Calculated properties

PBEsol on r²SCAN+rVV10 geometries predicts that Fe replacing Zn at the 180° (213̄0) DW in wurtzite-phase ZnO (stepped IDB* (a kink each 2½ cells), propagating through movement of those kinks, net defect charge +1, one defect in each 89 Å² of wall) (remark: not checked against measurements) has a clean-wall barrier for an equal wall area of 0.482 eV.

r²SCAN on r²SCAN+rVV10 geometries gives Ge replacing Ga at the 180° (213̄0) DW in wurtzite-phase GaN (stepped IDB* (a kink each 2½ cells), propagating through movement of those kinks, net defect charge +1, one defect in each 87 Å² of wall) (remark: not checked against measurements) a clean-wall barrier for an equal wall area of 1.135 eV.

r²SCAN+rVV10 predicts that substitutional silicon at the Hf site in the 180° polarization domain wall lying on (100) in Pca2_1 HfO₂ (tetragonal mode flipped across the wall, polar layers aligned, charge state 0, fractional position (0, 0, 0) in the non-polar parent cell, 1 defect per 51 Å² of wall, O passing through the cation plane as the wall moves) (remark: not checked against measurements) has a clean-wall barrier for an equal wall area of 0.097 eV.

LDA on r²SCAN+rVV10 geometries predicts that Ba replacing Al at the 180° (112̄0) DW in wurtzite-phase AlN (armchair polarity-inversion boundary, defect charge -1, one per 107 Å² of interface, migration without kinks or bulging) (remark: not checked against measurements) has a clean-wall barrier for an equal wall area of 1.946 eV.